First-principles data

According to rMS-RPBEl, ThSi2-type YSi$_2$ has a density of states within about 0.2 eV of the Fermi energy of 0.376 states/eV per atom.

At the DFT-PBEsol level, ZrGe$_2$C$_3$ (Imm2, No. 44) shows an average electron effective mass of 0.35 mₑ.

At the HSEsol level, Hf$_3$TaNi$_2$ (Fmm2, No. 42) shows a theoretical bandgap energy of 0.00 eV.

According to r2SCAN+SOC, Ba$_2$PtAu (Amm2, No. 38) has a density of states within about 0.2 eV of the Fermi energy of 0.569 states/eV per atom and an avg. Fermi velocity v$_F$ of 4.910 10⁵ m/s.

According to DFT-PBEsol, Sr$_2$Sn$_4$Te$_5$S (C2/m, No. 12) has a bulk modulus K of 44 GPa.

According to DFT (LDA), TiAlSi (Cmcm, No. 63) has a volume of 14.3 Å³ per atom.

At the rMS-RPBEl level, Mg$_2$InRu$_3$Ir$_3$Sn$_3$ (Imm2, No. 44) shows a density of states within about 0.4 eV of the Fermi energy of 0.233 states/eV per atom.

At the MACE-MPA-0 (machine-learned potential) level, Y$_2$ScInN$_4$ (Pmmm, No. 47) shows a min. optical phonon freq. at Γ (imag. as negative) of -98.00 1/cm.

According to RS-DDH, rhombohedral MoS$_2$ (strained +3.6% in shear between [1-100] and [0001]) has a theoretical bandgap energy of 1.43 eV.

At the evGW0@r2SCAN level, Ge$_2$BiGaSe$_5$ (Cm, No. 8) shows a theoretical bandgap energy of 0.97 eV.

At the r2SCAN+D3(BJ) level, Ti$_2$TaS$_5$Se (P3m1, No. 156) (at 3 GPa) shows a relative change in volume ΔV/V$_0$ of -5.923 %.

According to DFT (LDA), Cd$_2$CuInS$_4$ (I-42m, No. 121) (remark: doubtful: it includes the strain energy of another functional's geometry) has an E$_f$ of -0.61 eV per atom.

According to DFT-PBEsol, La$_6$Sb$_3$Se$_2$S (C2/m, No. 12) ([010] axis strained uniaxially by +3%) has a min. optical phonon freq. at Γ (imag. as negative) of 53.88 1/cm.

At the DFT (LDA) level, GeSiCSn (R3m, No. 160) shows a min. optical phonon freq. at Γ (imag. as negative) of 93.93 1/cm.

At the TM level, TiGeAs (I4mm, No. 107) shows a theoretical bandgap energy of 0.00 eV.

At the PBEsol+DMFT level, L10 NiPd shows a maximum PM-phase persistent d-shell moment of 0.852 μ_B, a maximum instantaneous local moment of a d shell of 1.065 μ_B and a quasiparticle mass enhancement 1/Z of 8.124.